Calculated properties

1. MoWRu$_{2}$Ni$_{4}$Si$_{10}$ (C2, no. 5): HSE calculated VBM–CBM gap 0.0 eV
2. TlHgBr$_{3}$ (thallium mercury bromide) (Pm-3m, no. 221): LDA (VWN) calculated VBM–CBM gap 0.0 eV